DFT results

CsRbSrS2O8 [R3m, No. 160] / DFT (LDA) / atomic volume 14.5 Å³ per atom